At the revTPSS level, the scandium tantalum nitride ScTaN2 [P63/mmc, No. 194] (+0.75% shear strain between [11-20] and [0001]) shows a DOS within ~0.2 eV of E_F of 0.015 states/eV per atom. At the PBE level, cubic perovskite CaMoO3 [Pm-3m] shows a DOS within ~0.2 eV of E_F of 0.350 states/eV per atom. At the PBE+D3(BJ) level, GeSiCSn [R3m, No. 160] (-1% biaxial strain in the (0001) plane) shows a DOS within ~0.2 eV of E_F of 0.051 states/eV per atom. According to SCAN, body-centered tetragonal In has a DOS within ~0.2 eV of E_F of 0.457 states/eV per atom and an average electron speed at the Fermi level of 15.35 10⁵ m/s.